DFT results

antiperovskite Co₃CuN was studied in hybrid DFT (HSE06) (remark: without LO-TO splitting), where its highest phonon wavenumber at q = 0 (without LO–TO splitting) equals 686 cm⁻¹.

Within hybrid DFT (HSE06), Sr2Zn2GeSn (P-6m2) (remark: without LO-TO splitting) is found to have a highest phonon wavenumber at q = 0 (without LO–TO splitting) of 214 cm⁻¹.

Within PET-MAD-S 1.6 (machine-learned potential), Ga₆PAs₅ (#146) (remark: without LO-TO splitting) is found to have a highest phonon wavenumber at q = 0 (without LO–TO splitting) of 334 cm⁻¹.

V₂NbCu₃ (#123) was studied in SevenNet-0 (machine-learned potential) (remark: without LO-TO splitting), where its highest phonon wavenumber at q = 0 (without LO–TO splitting) equals 305 cm⁻¹.